First-principles data

| Formula | Space group | Method | Result |
|---|---|---|---|
| LaWN3 | R3c | r²SCAN | electronic permittivity by r2SCAN 11.52 |
| Cd6Ti6TeO20 | P1 | HSE | calculated band gap 3.34 eV |
| NaIn2Te4 | I422 | r²SCAN+rVV10 | highest vibration at Γ, without the longitudinal shift 194 cm⁻¹; lowest optical vibration 28 cm⁻¹; frequency of Na in step with its own copies 91 cm⁻¹ |
| trigonal Hf4NiP2Te2 | #164 | r²SCAN+rVV10, for the best-conducting or the mean polarisation | energy of the lowest plasmon for the best-conducting or the mean polarisation 18.73 eV |
| BiTh2O2 | I4/mmm | r²SCAN | formation energy -2.83 eV/atom |
| hexagonal KNbTe2 | #194 | GGA-PBEsol | volume 27.2 Å³/atom |
| rhombohedral HTc | #166 | r²SCAN | formation energy -0.05 eV/atom |
| cubic AuNTi3 | #221 | GGA-PBEsol | volume 13.7 Å³/atom |